DFT results

Formula & Functional & Self-consistent bound on the energy product in r2SCAN [kJ/m³] & Magnetisation μ0M in r2SCAN [T] \\
\hline
barringerite (diiron phosphide) & r²SCAN & 247 & 1.12 \\